DFT results

r²SCAN gives Ba15CdPt8O24 (space group Pm) a net moment of 0.00 μB/atom.